First-principles data

Q: What does r2SCAN with HSE06 band edges give for an antimony-on-tin substitution (Sb_{Sn}) in aluminum tin oxide Al4SnO7 in Pmn21 (remark: further charges may be stable)?
A: The zero-phonon line energy E_ZPL for capture of a hole by the defect with charge 0 is 3.09 eV, the Franck-Condon shift dFC for capture of a hole by a center of charge 0 is 1.71 eV, the mean phonon energy ħω for hole capture at q = 0 is 47 meV, the S (Huang–Rhys, lower bound) for h⁺ capture at q = 0 is 36.2, the classical nonradiative hole-trapping barrier (defect charge 0 before capture) is 0.28 eV and the PL peak position for radiative hole capture by the 0 charge state is 1.39 eV.

Task: estimate the r2SCAN with HSE06 band edges result for a fluorine-on-oxygen substitution (F_{O}) in barium thulium niobium oxide Ba2TmNbO6 in Fm-3m (remark: further charges may be stable).
Answer: zero-phonon line energy E_ZPL for capture of a hole by the defect with charge 0 3.95 eV, Franck-Condon shift dFC for capture of a hole by a center of charge 0 0.92 eV, mean phonon energy ħω for hole capture at q = 0 80 meV, classical nonradiative hole-trapping barrier (defect charge 0 before capture) 2.50 eV, PL peak position for radiative hole capture by the 0 charge state 3.03 eV and PL FWHM (300 K, hole capture, initial charge 0) 0.67 eV

Q: What does r2SCAN with HSE06 band edges give for a nitrogen-on-oxygen substitution (N_{O}) in monoclinic TaInO4 (Wyckoff position 4g (0.29, 0.4, 0.06))?
A: The E_ZPL (electron capture, initial charge 0) is 3.05 eV, the relaxation energy for electron capture in charge state 0 is 1.09 eV, the mean phonon energy of the q → q − 1 electron-capture transition with q = 0 is 56 meV, the lower bound on the Huang–Rhys factor S for electron capture in charge state 0 is 19.7, the classical electron capture barrier ΔEb (initial charge 0) is 0.87 eV and the luminescence band maximum for radiative capture of an electron by the defect with charge 0 is 1.95 eV.

Task: estimate the HSE06 hybrid DFT result for a lanthanum-on-molybdenum substitution (La_{Mo}) in molybdenite (MoS2) in P63/mmc (remark: further charges may be stable).
Answer: E_ZPL (electron capture, initial charge 0) 1.08 eV, relaxation energy for electron capture in charge state 0 0.02 eV, luminescence band maximum for radiative capture of an electron by the defect with charge 0 1.06 eV and PL band width W(300 K) for electron capture by the 0 state 0.08 eV

Task: estimate the r2SCAN with HSE06 band edges result for Sn on As's site in MgAs2 in I4122.
Answer: zero-phonon line energy E_ZPL for capture of a hole by the defect with charge -1 0.75 eV, Franck-Condon shift dFC for capture of a hole by a center of charge -1 0.21 eV, mean phonon energy ħω for hole capture at q = -1 23 meV, S (Huang–Rhys, lower bound) for h⁺ capture at q = -1 9.1, classical nonradiative hole-trapping barrier (defect charge -1 before capture) 0.35 eV and PL peak position for radiative hole capture by the -1 charge state 0.54 eV

Task: estimate the r2SCAN with HSE06 band edges result for a sulfur interstitial (S_{i}) in cadmium beryllium sulfide Cd4BeS5 in I-4.
Answer: E_ZPL (electron capture, initial charge +1) 1.75 eV, relaxation energy for electron capture in charge state +1 0.51 eV, luminescence band maximum for radiative capture of an electron by the defect with charge +1 1.25 eV and PL band width W(300 K) for electron capture by the +1 state 0.42 eV

Task: estimate the r2SCAN with HSE06 band edges result for an oxygen vacancy (V_{O}) in P4ON6 in Pnnm (remark: further charges may be stable).
Answer: zero-phonon line energy E_ZPL for capture of a hole by the defect with charge -1 4.09 eV, Franck-Condon shift dFC for capture of a hole by a center of charge -1 1.20 eV, mean phonon energy ħω for hole capture at q = -1 75 meV, classical nonradiative hole-trapping barrier (defect charge -1 before capture) 1.74 eV, PL peak position for radiative hole capture by the -1 charge state 2.89 eV and PL FWHM (300 K, hole capture, initial charge -1) 0.74 eV

Q: What does r2SCAN with HSE06 band edges give for a nitrogen-on-oxygen substitution (N_{O}) in high-temperature clinoenstatite (MgSiO3) (8f (0.15, 0.47, 0.88))?
A: The E_ZPL (electron capture, initial charge 0) is 3.80 eV, the relaxation energy for electron capture in charge state 0 is 1.37 eV, the mean phonon energy of the q → q − 1 electron-capture transition with q = 0 is 88 meV, the lower bound on the Huang–Rhys factor S for electron capture in charge state 0 is 15.6, the classical electron capture barrier ΔEb (initial charge 0) is 1.08 eV and the luminescence band maximum for radiative capture of an electron by the defect with charge 0 is 2.43 eV.

Task: estimate the r2SCAN with HSE06 band edges result for a sulfur vacancy (V_{S}) in sodalite-type Mg4P6N12S (remark: further charges may be stable).
Answer: E_ZPL (electron capture, initial charge +1) 3.67 eV, relaxation energy for electron capture in charge state +1 0.98 eV, mean phonon energy of the q → q − 1 electron-capture transition with q = +1 44 meV, lower bound on the Huang–Rhys factor S for electron capture in charge state +1 22.1, classical electron capture barrier ΔEb (initial charge +1) 1.84 eV and luminescence band maximum for radiative capture of an electron by the defect with charge +1 2.69 eV

Task: estimate the r2SCAN with HSE06 band edges result for a cobalt-on-lithium substitution (Co_{Li}) in monoclinic Li3BN2 (reduced coordinates (0.24, 0.21, 0.31), position 4e).
Answer: zero-phonon line energy E_ZPL for capture of a hole by the defect with charge 0 2.57 eV, Franck-Condon shift dFC for capture of a hole by a center of charge 0 1.15 eV, mean phonon energy ħω for hole capture at q = 0 68 meV, S (Huang–Rhys, lower bound) for h⁺ capture at q = 0 16.8, classical nonradiative hole-trapping barrier (defect charge 0 before capture) 0.44 eV and PL peak position for radiative hole capture by the 0 charge state 1.42 eV

Task: estimate the r2SCAN with HSE06 band edges result for an interstitial hydrogen atom (H_{i}) in bismuth copper tungsten oxide BiCuW2O8 in P-1.
Answer: zero-phonon line energy E_ZPL for capture of a hole by the defect with charge 0 1.68 eV, Franck-Condon shift dFC for capture of a hole by a center of charge 0 0.67 eV, mean phonon energy ħω for hole capture at q = 0 66 meV, classical nonradiative hole-trapping barrier (defect charge 0 before capture) 0.38 eV, PL peak position for radiative hole capture by the 0 charge state 1.00 eV and PL FWHM (300 K, hole capture, initial charge 0) 0.54 eV

Task: estimate the r2SCAN+rVV10 with HSE06 band edges result for a bromine interstitial (Br_{i}) in copper aluminum bromide CuAlBr4 in P-42c.
Answer: E_ZPL (electron capture, initial charge 0) 2.23 eV, relaxation energy for electron capture in charge state 0 0.42 eV, mean phonon energy of the q → q − 1 electron-capture transition with q = 0 25 meV, classical electron capture barrier ΔEb (initial charge 0) 1.97 eV, luminescence band maximum for radiative capture of an electron by the defect with charge 0 1.82 eV and PL band width W(300 K) for electron capture by the 0 state 0.36 eV